Calculated properties

1. In2NBr in P-6m2: r2SCAN+rVV10 (remark: doubtful) lattice constant c 18.48 Å
2. RbFePBr in Cc, +2% uniaxial strain along [001]: DFT (PBEsol) (remark: doubtful) volume 26.6 Å³/atom
3. TaSi4C5 in P3m1: r2SCAN+rVV10 density of states within about 0.2 eV of the Fermi level 0.256 states/eV per atom
4. ordered GaTe0.5Se0.25S0.25 in Pm: MACE-MPA-0+D3(BJ) (machine-learned potential) energy of formation -0.48 eV/atom